DFT results

Formula  Symmetry  System  Functional  Remark  Isotropic ⁵¹V hyperfine coupling a [MHz]  Axial ⁵¹V hyperfine coupling b (A∥ = a + 2b) [MHz]
hexagonal La2O3  P-3m1  vanadium (V, which isn't a vacancy) on La's site, charge 0, spin 1, about C3v symmetry, nucleus: V with 4 O at 1.91 to 1.97 Å, part of the defect and with the most spin  DD-PBE0 on HSE06 geometries  transition-metal guests' couplings missed their lab check; the orbital term is left out, and may be large  -124  49.7
baddeleyite-type hafnium oxide  -  vanadium substituting for Hf, charge -1, spin 1, about C1 symmetry, nucleus: V with 7 O at 2.02 to 2.30 Å, part of the defect and with the most spin  PBEsol on HSE06 geometries  transition-metal guests' couplings missed their lab check; the orbital term is left out, and may be large  -123  22.9